First-principles data

According to rev-vdW-DF2, ZnW$_{2}$Ti$_{3}$ [P4/mmm, tetragonal] (remark: doubtful: it includes the strain energy of another functional's geometry) has a formation energy from the elements of -0.1 eV atom⁻¹. According to PET-MAD-S 1.6 (machine-learned potential), a neutral Ca-on-La antisite defect ($\mathrm{Ca_{La}}$) in La$_{4}$CaSe$_{5}$ [I4/m, tetragonal] (pure-element reservoirs, 30-atom supercell) has a formation enthalpy of 0.1 eV.